formula, functional, remark, specific heat capacity in the harmonic approximation at 500 K [J/(g K)], specific heat capacity in the harmonic approximation at 600 K [J/(g K)]
amorphous Sb30Se46Te24, r2SCAN+rVV10, a learned potential made the glass, 0.238, 0.239
amorphous In78Ga22 oxide, r2SCAN+rVV10, a learned potential made the glass, 0.439, 0.452